InTe (space group Fm-3m) (+2.4% biaxial strain in the (111) plane) was studied in r²SCAN (remark: doubtful), where its strain-induced change in total energy equals 6.679 meV atom⁻¹.
ordered GaSe0.5S0.5 (space group P3m1) (+0.5% [1-100] uniaxial strain) was studied in DFT-LDA, where its strain-induced change in total energy equals 0.146 meV atom⁻¹ and its longitudinal stress in uniaxial tension (+) or compression (−) equals 0.485 GPa.
Ba2CuO2F (space group R-3m) (+2% biaxial strain in the (0001) plane, other dimensions held) was studied in vdW-DF-cx, where its strain-induced change in total energy equals 6.633 meV atom⁻¹ and its avg. in-plane stress (+ = tension) equals 2.443 GPa.
Within CHGNet 0.3.0+D3(BJ) (machine-learned potential), orthorhombic perovskite YInO3 ((001) in-plane biaxial strain of +1.5%) is found to have a strain-induced change in total energy of 3.444 meV atom⁻¹ and an avg. in-plane stress (+ = tension) of 2.747 GPa.
Within rVV10, Cu2TeBr6 (space group R-3) (+2.4% uniaxial strain along [1-100]) is found to have a strain-induced change in total energy of 1.377 meV atom⁻¹ and a longitudinal stress in uniaxial tension (+) or compression (−) of 0.620 GPa.
Within PET-OMat-S+D3(BJ) (machine-learned potential), HfZrS3Se (space group Pm) (-1% [001] uniaxial strain) is found to have a strain-induced change in total energy of 0.789 meV atom⁻¹ and a longitudinal stress in uniaxial tension (+) or compression (−) of -1.156 GPa.
Within r²SCAN+D3(BJ), InSbS4 (space group P2/m) (-1.5% [010] uniaxial strain) is found to have a strain-induced change in total energy of 1.940 meV atom⁻¹ and a longitudinal stress in uniaxial tension (+) or compression (−) of -1.829 GPa.
Cs2La2SSe3 (space group P3m1) ((0001) in-plane biaxial strain of +0.75%) was studied in WC, where its strain-induced change in total energy equals 0.810 meV atom⁻¹ and its avg. in-plane stress (+ = tension) equals 0.509 GPa.
Within EAM (force field), MoSi2-type Au2Al ((110) in-plane biaxial strain of +2%) is found to have a strain-induced change in total energy of 6.941 meV atom⁻¹ and an avg. in-plane stress (+ = tension) of 3.028 GPa.
Within rVV10, BiSbSTe2 (space group Cm) (+1% uniaxial strain along [010]) is found to have a strain-induced change in total energy of 0.520 meV atom⁻¹ and a longitudinal stress in uniaxial tension (+) or compression (−) of 0.522 GPa.
orthorhombic perovskite LaScO3 (+2.4% [010] uniaxial strain) was studied in GGA-PBEsol, where its strain-induced change in total energy equals 4.415 meV atom⁻¹ and its longitudinal stress in uniaxial tension (+) or compression (−) equals 4.393 GPa.
Within r²SCAN+D3(BJ), Ga2PbBr6 (space group R3) (-3% biaxial strain in the (0001) plane) is found to have a strain-induced change in total energy of 5.540 meV atom⁻¹ and an avg. in-plane stress (+ = tension) of -0.978 GPa.
Within r²SCAN, LaLuNb2O8 (space group Cm) ((001) in-plane biaxial strain of +1%) is found to have a strain-induced change in total energy of 1.998 meV atom⁻¹ and an avg. in-plane stress (+ = tension) of 2.397 GPa.
Pb2Sn2SeTe3 (space group R3m) (+1% (0001) biaxial strain, out-of-plane dimension fixed) was studied in GGA-PBEsol, where its strain-induced change in total energy equals 1.990 meV atom⁻¹ and its avg. in-plane stress (+ = tension) equals 1.013 GPa.
Within CHGNet 0.3.0 (machine-learned potential), In3AlP2As2 (space group P3m1) (-1.5% uniaxial strain along [1-100]) is found to have a strain-induced change in total energy of 0.261 meV atom⁻¹ and a longitudinal stress in uniaxial tension (+) or compression (−) of -0.370 GPa.
Within r²SCAN, CaF2 (space group Fm-3m) (-2.25% uniaxial strain along [111], other dimensions held) is found to have a strain-induced change in total energy of 3.800 meV atom⁻¹ and a longitudinal stress in uniaxial tension (+) or compression (−) of -3.373 GPa.